First-principles data

| formula | space group | case | method | remark | result | observed |
|---|---|---|---|---|---|---|
| Cs₄SSeTe₄Tl₄ | P-1 | -1.5% biaxial strain in the (001) plane | PBEsol | - | V/N 40.5 Å^3/atom | - |
| AgBi₆Co | R-3 | - | HISS+SOC | - | V/N 28.3 Å^3/atom | - |
| laitakarite (Bi₄Se₃) | - | +2.4% uniaxial strain along [0001] | r²SCAN+D3(BJ) | - | a 4.246 angstrom; c 41.77 angstrom; volumetric mass density 8.197 g/cc; mean NN distance 2.944 angstrom; shortest Bi–neighbor distance in the first coordination shell 2.881 angstrom; largest Bi–ligand distance in the first coordination shell 3.088 angstrom | unstrained Bi4Se3 (hexagonal axes, R-3m): a = 4.27, c = 40 Å (single crystal, X-ray diffraction) |
| AcInOS2 | P4/nmm | - | r2SCAN | - | electron effective mass m* 1.39 mₑ | - |
| Cl₆PtRa | R-3m | - | r²SCANh | - | V/N 26.6 Å^3/atom | - |
| GeSSe | P2 | - | rev-vdW-DF2 | doubtful: it relaxed to a cell whose proportions differ from the given one's by over 8% | compression modulus 27 GPa | - |
| Cu₄Pt₅Rh | P4/mmm | - | PBEsol+DMFT | - | largest lasting magnetic moment of any d shell in the paramagnetic regime 0.302 Bohr magnetons; largest instantaneous d-shell magnetic moment 1.278 Bohr magnetons; quasiparticle mass enhancement 1.076 | - |
| As₂CaNi₂ | P4/nmm | - | r2SCAN | - | V/N 16.2 Å^3/atom | - |
| BiTeCl | - | sheet | HSE06 | - | calculated band gap 2.41 eV | - |
| Hf₄S₄Se₆W | P3m1 | - | HSE06 | doubtful: it includes the strain energy of another functional's geometry | E_form -1.32 eV/atom | - |
| Al₅Ir₃Rh | Imm2 | - | MACE-MPA-0 (machine-learned potential) | - | compression modulus 188 GPa | - |
| Fe2Au6Li | C2/m | on the lattice of Fe2Au6Cu | mBEEF | - | DOS within ~0.2 eV of EF 0.593 states/eV per atom; spin polarization near EF -59.67 %; largest local magnetic moment (spin contribution) 3.299 Bohr magnetons | - |
| Fe₃Mn₂Pt₃ | R-3m | - | r2SCAN | not the ground state | V/N 14.1 Å^3/atom | - |
| Mo₃S₈W | Imm2 | - | r²SCAN+D3(BJ)-ATM | doubtful: it includes the strain energy of another functional's geometry | E_form -1.05 eV/atom | - |
| Ni₅Ta₃ | Cmmm | - | PBEsol | - | DOS within ~0.2 eV of EF 0.613 states/eV per atom | - |
| BHfZr | P2₁/m | P21/m order with 64% unlike pairs | vdW-DF3-opt1 | doubtful: it includes the strain energy of another functional's geometry | relative energy vs. P2/m ordering 1.275 meV per atom | - |